DFT results

amorphous phase of InGaZnO4 (270 K/ps quench), O atom (bonded to 1 In and 2 Ga; 3.52 Å from the defect) at an O vacancy with one H 3.6 Å away (charge -1; as H on metal; the missing O was bonded to 2 In and 1 Ga; the metals nearest to the vacant site are Zn at 1.5 Å, In at 1.9 Å, Zn at 2.1 Å, Zn at 2.6 Å and Ga at 3.0 Å); LAK on r2SCAN geometries (remark: such values missed their lab check; a learned potential made the glass; metals trap two of the electrons, and in HSE06 such forms are almost never as stable as charge +1; includes a lasting rearrangement of the glass); ¹⁷O quadrupole coupling C_Q (eQV_zz/h) 3.01 MHz
amorphous In-Ga oxide (In:Ga = 1:1), O atom (bonded to 3 Ga; 2.45 Å from the defect) at interstitial H (charge -1; as H on metal; nearest metals Ga at 1.7 Å, In at 1.8 Å, Ga at 2.7 Å, In at 3.1 Å and Ga at 3.3 Å); LAK on r2SCAN geometries (remark: such values missed their lab check; a learned potential made the glass; usually not the lowest form at this charge; includes a lasting rearrangement of the glass); ¹⁷O quadrupole coupling C_Q (eQV_zz/h) 4.73 MHz
amorphous In-Zn-O with In:Zn = 5:1, O atom (of a hydroxyl; neighbours Zn at 1.97 Å (which has 3 O), In at 2.13 Å (6 O), In at 2.36 Å (6 O); H at 1.048 Å; 1.05 Å from the defect) at interstitial H (charge -1; as a hydroxyl; nearest metals Zn at 2.4 Å, In at 2.6 Å, In at 2.6 Å, In at 2.7 Å and In at 2.9 Å); LAK on r2SCAN geometries (remark: such values missed their lab check; a learned potential made the glass; metals trap two of the electrons, and in HSE06 such forms are almost never as stable as charge +1; includes a lasting rearrangement of the glass; the sign means little, as η is near 1); ¹⁷O quadrupole coupling C_Q (eQV_zz/h) -1.79 MHz; asymmetry parameter η of the electric field gradient tensor 0.92
amorphous In-Zn-O with In:Zn = 1:5, O atom (bonded to 2 In and 2 Zn at 2.00 to 2.19 Å), quenched, defect-free, sample ID 6; HSE06 on r2SCAN geometries (remark: such values missed their lab check; a learned potential made the glass); ¹⁷O quadrupole coupling C_Q (eQV_zz/h) -2.78 MHz
amorphous In-Ga-O with In:Ga = 2:1, O atom (bonded to 3 In; 4.00 Å from the defect) at interstitial H (charge -1; as a hydroxyl; nearest metals In at 2.4 Å, In at 2.5 Å, In at 2.5 Å, In at 2.9 Å and Ga at 3.2 Å); HSE06 on r2SCAN geometries (remark: such values missed their lab check; a learned potential made the glass; it may ionize in a larger cell; metals trap two of the electrons, and in HSE06 such forms are almost never as stable as charge +1; includes a lasting rearrangement of the glass); ¹⁷O quadrupole coupling C_Q (eQV_zz/h) 6.53 MHz
amorphous In-Ga-O with In:Ga = 1:2, O atom (bonded to 2 In and 1 Ga; 2.94 Å from the defect) at interstitial H (charge -1; as H on metal; nearest metals Ga at 1.7 Å, In at 2.1 Å, Ga at 2.5 Å, Ga at 3.1 Å and Ga at 3.4 Å); LAK on r2SCAN geometries (remark: such values missed their lab check; a learned potential made the glass; usually not the lowest form at this charge); ¹⁷O quadrupole coupling C_Q (eQV_zz/h) 3.67 MHz
amorphous In-Zn-O with In:Zn = 1:2, O atom (bonded to 1 In and 3 Zn; 3.67 Å from the defect) at interstitial H (charge +1; as a hydroxyl; nearest metals Zn at 2.4 Å, Zn at 2.5 Å, Zn at 2.5 Å, In at 2.6 Å and Zn at 2.6 Å); LAK on r2SCAN geometries (remark: such values missed their lab check; a learned potential made the glass); ¹⁷O quadrupole coupling C_Q (eQV_zz/h) -1.99 MHz
In-Ga-Zn oxide (amorphous, 1:4:1 metal atomic ratio), O atom (bonded to 1 In and 3 Ga at 1.86 to 2.51 Å), quenched, defect-free, sample ID 3; HSE06 on r2SCAN geometries (remark: such values missed their lab check; a learned potential made the glass; the sign means little, as η is near 1); ¹⁷O quadrupole coupling C_Q (eQV_zz/h) 2.66 MHz
In-Ga-Zn oxide (amorphous, 1:3:6 metal atomic ratio), O atom (bonded to 2 In and 2 Zn; 2.52 Å from the defect) at an O vacancy holding two H (charge 0; as two H on metals; the missing O was bonded to 1 Ga and 3 Zn; nearest metals Ga at 1.6 Å, Zn at 2.1 Å, Zn at 2.2 Å, Zn at 2.7 Å and Zn at 3.4 Å); r2SCAN (remark: such values missed their lab check; a learned potential made the glass); ¹⁷O quadrupole coupling C_Q (eQV_zz/h) -1.78 MHz; asymmetry parameter η of the electric field gradient tensor 0.86
amorphous In-Zn-O with In:Zn = 1:3, O atom (bonded to 1 In and 3 Zn at 2.02 to 2.17 Å), quenched, defect-free, sample ID 6; r2SCAN (remark: such values missed their lab check; a learned potential made the glass); ¹⁷O quadrupole coupling C_Q (eQV_zz/h) 3.25 MHz; asymmetry parameter η of the electric field gradient tensor 0.66
amorphous Ga-Zn-O with Ga:Zn = 5:1, O atom (bonded to 2 Ga and 1 Zn; 3.79 Å from the defect) at interstitial H (charge -1; as H on metal; nearest metals Ga at 1.6 Å, Ga at 1.6 Å, Ga at 2.9 Å, Ga at 3.0 Å and Ga at 3.3 Å); r2SCAN (remark: such values missed their lab check; a learned potential made the glass; usually not the lowest form at this charge); ¹⁷O quadrupole coupling C_Q (eQV_zz/h) 5.32 MHz; asymmetry parameter η of the electric field gradient tensor 0.82
amorphous Ga-Zn-O with Ga:Zn = 1:1, O atom (bonded to 2 Ga and 1 Zn; 3.93 Å from the defect) at an O vacancy (charge 0; the missing O was bonded to 1 Ga and 3 Zn; nearest metals Zn at 1.6 Å, Zn at 1.6 Å, Zn at 1.9 Å, Ga at 2.2 Å and Ga at 3.2 Å); HSE06 on r2SCAN geometries (remark: such values missed their lab check; a learned potential made the glass; the sign means little, as η is near 1); ¹⁷O quadrupole coupling C_Q (eQV_zz/h) -4.47 MHz
amorphous In-Ga-O with In:Ga = 1:5, O atom (bonded to 3 Ga; 2.34 Å from the defect) at interstitial H (charge -1; as a hydroxyl; nearest metals Ga at 2.3 Å, Ga at 2.7 Å, Ga at 2.7 Å, Ga at 2.7 Å and In at 2.8 Å); HSE06 on r2SCAN geometries (remark: such values missed their lab check; a learned potential made the glass; metals trap two of the electrons, and in HSE06 such forms are almost never as stable as charge +1; includes a lasting rearrangement of the glass); ¹⁷O quadrupole coupling C_Q (eQV_zz/h) 5.77 MHz
amorphous Ga2O3 (a-Ga2O3), O atom (bonded to 3 Ga at 1.79 to 1.94 Å), quenched, defect-free, sample ID 8; HSE06 on r2SCAN geometries (remark: such values missed their lab check; a learned potential made the glass); ¹⁷O quadrupole coupling C_Q (eQV_zz/h) 4.97 MHz
amorphous In-Ga-O with In:Ga = 3:1, O atom (bonded to 2 In and 1 Ga at 1.82 to 2.17 Å) (the higher in coupling of 2 such), quenched, defect-free, sample ID 6; r2SCAN (remark: such values missed their lab check; a learned potential made the glass); ¹⁷O quadrupole coupling C_Q (eQV_zz/h) 6.24 MHz; asymmetry parameter η of the electric field gradient tensor 0.03
In-Ga-Zn oxide (amorphous, 2:1:3 metal atomic ratio), O atom (bonded to 4 In at 2.11 to 2.47 Å), quenched, defect-free, sample ID 6; r2SCAN (remark: such values missed their lab check; a learned potential made the glass; the sign means little, as η is near 1); ¹⁷O quadrupole coupling C_Q (eQV_zz/h) 1.56 MHz; asymmetry parameter η of the electric field gradient tensor 0.98
amorphous Ga-Zn-O with Ga:Zn = 2:1, O atom (bonded to 2 Ga and 1 Zn; 3.90 Å from the defect) at interstitial H (charge -1; as a hydroxyl; nearest metals Ga at 2.4 Å, Zn at 2.6 Å, Zn at 2.7 Å, Zn at 3.1 Å and Ga at 3.2 Å); HSE06 on r2SCAN geometries (remark: such values missed their lab check; a learned potential made the glass; metals trap two of the electrons; the sign means little, as η is near 1); ¹⁷O quadrupole coupling C_Q (eQV_zz/h) 5.52 MHz
amorphous Ga-Zn-O with Ga:Zn = 1:2, O atom (bonded to 2 Ga and 1 Zn; 2.82 Å from the defect) at an O vacancy holding one H (charge +1; as H on metal; the missing O was bonded to 3 Ga; nearest metals Ga at 1.8 Å, Ga at 1.9 Å, Ga at 2.5 Å, Zn at 3.4 Å and Zn at 3.6 Å); r2SCAN (remark: such values missed their lab check; a learned potential made the glass; includes a lasting rearrangement of the glass); ¹⁷O quadrupole coupling C_Q (eQV_zz/h) 6.17 MHz; asymmetry parameter η of the electric field gradient tensor 0.53
In-Ga-Zn oxide (amorphous, 3:1:2 metal atomic ratio), O atom (bonded to 1 Ga and 2 Zn; 3.49 Å from the defect) at interstitial H (charge -1; as H on metal; nearest metals Ga at 1.7 Å, In at 1.9 Å, In at 2.3 Å, Zn at 3.2 Å and Ga at 3.5 Å); LAK on r2SCAN geometries (remark: such values missed their lab check; a learned potential made the glass; usually not the lowest form at this charge); ¹⁷O quadrupole coupling C_Q (eQV_zz/h) 3.89 MHz
In-Ga-Zn oxide (amorphous, 2:3:1 metal atomic ratio), O atom (bonded to 1 In and 2 Ga; 3.99 Å from the defect) at an O vacancy holding two H (charge +2; as one H on metal and a hydroxyl; the missing O was bonded to 1 In and 2 Ga; nearest metals Ga at 1.9 Å, In at 1.9 Å, Ga at 3.1 Å, Ga at 3.2 Å and Ga at 3.6 Å); r2SCAN (remark: such values missed their lab check; a learned potential made the glass; includes a lasting rearrangement of the glass); ¹⁷O quadrupole coupling C_Q (eQV_zz/h) 5.01 MHz; asymmetry parameter η of the electric field gradient tensor 0.48
In-Ga-Zn oxide (amorphous, 5:1:3 metal atomic ratio), O atom (bonded to 2 In and 2 Zn; 3.45 Å from the defect) at an O vacancy with one H 3.8 Å away (charge -1; as H on metal; the missing O was bonded to 1 Ga and 2 Zn; the metals nearest to the vacant site are In at 1.6 Å, In at 1.8 Å, Zn at 1.9 Å, Zn at 3.5 Å and In at 3.6 Å); LAK on r2SCAN geometries (remark: such values missed their lab check; a learned potential made the glass; it may ionize in a larger cell; metals trap two of the electrons, and in HSE06 such forms are almost never as stable as charge +1); ¹⁷O quadrupole coupling C_Q (eQV_zz/h) -2.42 MHz
amorphous In-Ga-Zn oxide (In:Ga:Zn = 2:1:2), O atom (bonded to 1 In, 1 Ga and 1 Zn; to 1 Ga and 2 Zn without the defect; 2.45 Å from the defect) at interstitial H (charge +1; as a hydroxyl; nearest metals Ga at 2.5 Å, Ga at 2.5 Å, Zn at 2.6 Å, In at 2.7 Å and In at 2.7 Å); r2SCAN (remark: such values missed their lab check; a learned potential made the glass; includes a lasting rearrangement of the glass); ¹⁷O quadrupole coupling C_Q (eQV_zz/h) 4.40 MHz; asymmetry parameter η of the electric field gradient tensor 0.12
In-Ga-Zn oxide (amorphous, 1:1:4 metal atomic ratio), O atom (bonded to 1 In and 2 Ga; to 1 In, 1 Ga and 1 Zn without the defect; 3.71 Å from the defect) at interstitial H (charge -1; as a hydroxyl; nearest metals Ga at 2.4 Å, Ga at 2.6 Å, Ga at 2.6 Å, Zn at 2.7 Å and Zn at 2.8 Å); r2SCAN (remark: such values missed their lab check; a learned potential made the glass; it may ionize in a larger cell; metals trap two of the electrons, and in HSE06 such forms are almost never as stable as charge +1; includes a lasting rearrangement of the glass); ¹⁷O quadrupole coupling C_Q (eQV_zz/h) -3.71 MHz; asymmetry parameter η of the electric field gradient tensor 0.77
In-Ga-Zn oxide (amorphous, 3:1:1 metal atomic ratio), O atom (bonded to 1 In and 2 Ga; to 2 In and 2 Ga without the defect; 3.22 Å from the defect) at an O vacancy with one H 2.7 Å away (charge -1; as H on metal; the missing O was bonded to 2 In and 1 Ga; the metals nearest to the vacant site are In at 1.5 Å, Ga at 1.7 Å, In at 2.9 Å, Zn at 3.2 Å and In at 3.3 Å); LAK on r2SCAN geometries (remark: such values missed their lab check; a learned potential made the glass; metals trap two of the electrons, and in HSE06 such forms are almost never as stable as charge +1; includes a lasting rearrangement of the glass); ¹⁷O quadrupole coupling C_Q (eQV_zz/h) 4.61 MHz